DFT results

HfNSc (P-6m2, #187) was studied in PET-MAD-S 1.6 (machine-learned potential) (remark: without LO-TO splitting), where its ω_max(Γ) equals 574 cm^-1.
Al5Ni2Ti (I4/mmm, #139) was studied in PET-OMat-S (machine-learned potential) (remark: without LO-TO splitting), where its ω_max(Γ) equals 359 cm^-1.
Mg2Pt4Si3Ta (P-4m2, #115) was studied in PET-OMat-S (machine-learned potential) (remark: without LO-TO splitting), where its ω_max(Γ) equals 443 cm^-1.
Ge2LaMnTi (I-4m2, #119) was studied in MACE-MPA-0 (machine-learned potential) (remark: without LO-TO splitting), where its ω_max(Γ) equals 246 cm^-1.